HSE06 run on MgScRhZn [F-43m, no. 216], (110) facet, 6.8 Å film finished: work function = 3.95 eV
PET-OMat-S (machine-learned potential) run on HfZr2MoC4 [C2/m, no. 12] (remark: without LO-TO splitting) finished: top optical phonon = 675 cm-1
PBEsol run on Sn2Ge2AsO7 [Cm, no. 8], far pair (remark: doubtful: the moment doesn't fit the electron count, so bands are partly filled on this k-mesh) finished: computed gap between filled and empty levels = 0.000 eV
PBEsol run on Ca3CrN3 [Cmcm, no. 63] (remark: doubtful: differences from other cells or methods may come from unequal k-meshes, smearings or other settings) finished: largest spin moment on one atom = 0.512 μB
PET-MAD-S 1.6 (machine-learned potential) run on Y5PdAl4 [P4/mmm, no. 123], (110) facet, 7.5 Å film finished: surface energy = 1.19 J/m2
SCAN+rVV10 run on CdHg4Se4Te [I-4m2], (100) surface, 4.4 Å film (remark: doubtful: it includes the strain energy of another functional's geometry) finished: surface energy = 0.24 J/m2
PET-OMat-S+D3(BJ) (machine-learned potential) run on K2ZnTe2 [C2/c, no. 15], neutral point defect Cu_i, 30-atom cell, from the pure elements finished: defect formation energy = 1.76 eV
PBEsol run on YTaO4 [I41md], (100) surface, 10.4 Å film finished: electron affinity = 3.89 eV